DFT results

formula; symmetry; case; functional; remark; result
Hf2NaN3; #164; -; hybrid DFT (HSE06); -; computed band gap 2.99 eV
Sn2InTi6; #189; -; hybrid DFT (HSE06); -; volume 18.7 Å³ per atom
In7P5Sb2; #160; -; optB88-vdW; doubtful: it includes the strain energy of another functional's geometry; formation energy -0.14 eV per atom
SnAu4Y; #191; -; DFT (r2SCAN); -; density of states within about 0.2 eV of the Fermi level 0.406 states/eV per atom
SnCu2Te3; #44; under biaxial strain of -1.6% in the (001) plane; PBEsol+D3; -; density of states within about 0.2 eV of the Fermi level 0.148 states/eV per atom
BiSbV2O8; #3; +4.5% biaxial (100) strain at constant perpendicular cell length; DFT (r2SCAN); without LO-TO splitting; highest zone-center phonon frequency 903 cm⁻¹
Hf2ZrSSe5; #156; under 0.5 GPa pressure; r2SCAN+rVV10; -; "lattice constant a 3.737 Å; lattice constant c 18.23 Å; density 6.592 g/cm³; mean distance to the nearest neighbour 2.645 Å; shortest distance from Hf to its first shell of neighbours 2.664 Å; longest distance from Hf to its first shell of neighbours 2.664 Å"
Zn2CdMgSe2S2; #5; under biaxial strain of -0.75% in the (001) plane; DFT (r2SCAN); -; volume 23.1 Å³ per atom